First-principles data

- ordered Cd₀.₅Zn₀.₅O in Cmmm, orthorhombic: MACE-MPA-0 (machine-learned potential) energy of formation -1.32 eV/atom
- 2H-PbI2 in P-3m1, sheet, 3 layers: HSE06@PBE ionization energy 6.59 eV
- Li₄NH, slab model of the (001) surface, ~10 Å thick, outermost Li replaced by Na: PBEsol height between the outermost atoms 9.828 Å, distance from a replaced site to the nearest atom of the rest of the film 2.215 Å
- Pt₅AgCu₃Al₃ in P2/m, monoclinic, Va_Cu⁰ (next to 4 Al and 8 Pt), supercell of 24 atoms: PBE density of states within about 0.4 eV of the Fermi level 0.241 states/eV per atom